DFT results

At the ωB97M-V/SMD//B3LYP-D4 level, the second transition state in the aqueous cleavage of the Si-N bond of Si(OH)2F-NHSiH3 (a cluster model of silicon nitride) by HF (3 further explicit waters, etchant at 1 mol/L, associative path; at this point: H transfer) shows a bond order (Wiberg) of the Si–N linkage to the departing fragment of 0.61, a partial charge on the central Si from IAO population analysis of 1.92 e and a partial charge on the leaving nitrogen from intrinsic atomic orbital analysis of -1.10 e.
At the unimolecular rate theory on CCSD(T)//PBE0-D3(BJ) level, gaseous SiI3CH3 (10 Pa in 100 Pa N2) (remark: the same calculation in ωB97M-V missed its lab check on main-group rates) shows a common logarithm of the upper bound to the total one-step unimolecular thermal decomposition rate in s⁻¹ at 100 °C of -23.7, a common logarithm of the upper bound to the total one-step unimolecular thermal decomposition rate in s⁻¹ at 200 °C of -15.0, a common logarithm of the upper bound to the total one-step unimolecular thermal decomposition rate in s⁻¹ at 300 °C of -9.3, a common logarithm of the upper bound to the total one-step unimolecular thermal decomposition rate in s⁻¹ at 400 °C of -5.4 and a temperature for an upper-limit total one-step unimolecular decomposition rate of 0.01 s⁻¹ of 530 °C.